First-principles data

- PbPtO2 in Imma: DFT-r2SCAN net spin moment 0.00 Bohr magnetons per atom
- Fe3Co2Si3 in I-42d: DFT-r2SCAN net spin moment 0.76 Bohr magnetons per atom
- Ba4Ni2O7 in C2/m: DFT-r2SCAN (remark: the magnetic order is undecided) net spin moment 0.16 Bohr magnetons per atom
- Cs3SI in Cmcm: DFT-r2SCAN net spin moment 0.00 Bohr magnetons per atom
- Y3GaO6 in Ibca: r2SCAN+U net spin moment 0.00 Bohr magnetons per atom
- LiMgGaAlPbBi in P3: DFT-r2SCAN net spin moment 0.00 Bohr magnetons per atom
- RbAgSnBi2 in P-3m1: r2SCAN+rVV10 net spin moment 0.00 Bohr magnetons per atom
- SrCrCoPdP3 in Cmcm: DFT-r2SCAN net spin moment 0.00 Bohr magnetons per atom
- KLiMg2Sb2 in P-3m1: HSEsol net spin moment 0.00 Bohr magnetons per atom
- Bi2SiTe5 in P2/m: r2SCAN+rVV10 net spin moment 0.00 Bohr magnetons per atom
- NaAgFe2S4 in I-4: DFT-r2SCAN net spin moment 0.00 Bohr magnetons per atom
- Mn2Te2Se in C2/m: r2SCAN+rVV10 net spin moment 0.06 Bohr magnetons per atom